{"formula": "ordered In0.125Al0.875N", "sg": "Cm, no. 8", "case": "substitutional nickel on the aluminum site, ordered alloy, Wyckoff position 2a, coordinated by 4 N at an average distance of 1.91 Å", "xc": "r²SCAN", "unpaired electrons (charge +2)": 1, "unpaired electrons (charge +1)": 2, "unpaired electrons (charge 0)": 3, "unpaired electrons (charge -1)": 2, "unpaired electrons (charge -2)": 1, "local moment on the Ni atom (charge +2, in its PAW sphere) [μB]": 0.91}
{"formula": "wurtzite cadmium sulfide", "case": "substitutional sodium on the cadmium site", "xc": "r²SCAN+rVV10", "unpaired electrons (charge +1)": 0.0, "unpaired electrons (charge 0)": 1, "unpaired electrons (charge -1)": 0.0}
{"formula": "zinc-blende BP", "sg": "F-43m", "case": "interstitial Zn", "xc": "r²SCAN", "remark": "a lower state may be missing; the spin is unsure", "unpaired electrons (charge +2)": 0.0, "unpaired electrons (charge +1)": 1, "local moment on the Zn atom (charge +1, in its PAW sphere) [μB]": 0.07}
{"formula": "bixbyite indium oxide", "case": "substitutional vanadium on the indium site, Wyckoff position 24d, coordinated by 6 O at an average distance of 2.19 Å", "xc": "r²SCAN", "unpaired electrons (charge +2)": 0.0, "unpaired electrons (charge +1)": 1}
{"formula": "rutile MgF2", "sg": "P42/mnm", "case": "Zr on Mg's site", "xc": "r²SCAN", "remark": "the spin is unsure", "unpaired electrons (charge +2)": 0.0, "unpaired electrons (charge +1)": 1, "unpaired electrons (charge 0)": 2, "local moment on the Zr atom (charge +1, in its PAW sphere) [μB]": 0.75, "local moment on the Zr atom (charge 0, in its PAW sphere) [μB]": 1.38}
{"formula": "alpha-gallium oxide", "case": "interstitial cobalt atom", "xc": "r²SCAN", "remark": "a lower state may be missing", "unpaired electrons (charge +4)": 1, "unpaired electrons (charge +3)": 0.0, "unpaired electrons (charge +1)": 2, "local moment on the Co atom (charge +4, in its PAW sphere) [μB]": 0.78, "local moment on the Co atom (charge +1, in its PAW sphere) [μB]": 1.86}
{"formula": "BiSbTe3", "sg": "P2/m, no. 10", "case": "substitutional tantalum on the bismuth site, ordered phase of the alloy", "xc": "r²SCAN+rVV10", "remark": "the spin is unsure", "unpaired electrons (charge +2)": 0.0, "unpaired electrons (charge +1)": 1, "unpaired electrons (charge 0)": 2, "local moment on the Ta atom (charge +1, in its PAW sphere) [μB]": 0.62, "local moment on the Ta atom (charge 0, in its PAW sphere) [μB]": 1.02}
{"formula": "WO3", "sg": "P21/c", "case": "Nb on W's site", "xc": "r²SCAN", "unpaired electrons (charge +2)": 1, "unpaired electrons (charge +1)": 0.0, "unpaired electrons (charge -1)": 0.0}